DFT results

DFT (r2SCAN) predicts that Nd2PdPb (I4/mmm, #139) (remark: 4f moments left out; the magnetic order is undecided) has a largest atomic moment of 0.15 μB, a magnetisation of 0.03 T and a size of the spin polarisation at Fermi level of 24 %.
DFT (r2SCAN) gives MnAuSi2 (C2/m, #12) a largest atomic moment of 1.11 μB, a magnetisation of 0.00 T, a size of the spin polarisation at Fermi level of 0.00 % and a lead of parallel spins over the best other order of -20 meV per magnetic atom.
r2SCAN+rVV10 gives Co4Pd (I4/m, #87) a largest atomic moment of 2.02 μB, a magnetisation of 1.58 T, a size of the spin polarisation at Fermi level of 71 % and a lead of parallel spins over the best other order of 220 meV per magnetic atom.
DFT (r2SCAN) predicts that La2NbAg (Fm-3m, #225) has a largest atomic moment of 2.02 μB, a magnetisation of 0.00 T, a size of the spin polarisation at Fermi level of 0.00 % and a lead of parallel spins over the best other order of -22 meV per magnetic atom.